First-principles data

Q: What does GFN1-xTB (tight binding) give for graphite (C) in P63/mmc, hexagonal?
A: The softest optical mode frequency at q = 0 (negative if unstable) is 21.66 1/cm.

Q: What does GGA-PBE give for Ta2Mo4CN5 in P3m1, trigonal (under biaxial strain of -1% in the (0001) plane)?
A: The V/N is 10.3 Å³ per atom.